HSE06 ΔSCF on r2SCAN+rVV10 geometries gives a surface Hf atom (bonded to 6 O, and to Cl of the adsorbate; 1.9 Å below the adsorbate-free surface's top heavy atom; one of 2 alike) beside reacted Si2Cl6 (split into Cl4Si2 (on O) and 2 × Cl (on Hf)) on hydroxylated monoclinic HfO2(-111) slab carrying 2.3 terminal OH groups, 2.3 bridging OH groups and 2.3 H2O molecules per square nanometer of surface (surface coverage 0.76 nm⁻²) (remark: its lab check passed, but had no case like this; its calibration, in a metal, may not carry over; other products may be lower; less sure for a transition metal in a compound) a Hf 4f7/2 binding energy (referenced to the vacuum level of the adsorbate-free surface, calibrated to one measured line) of 20.92 eV.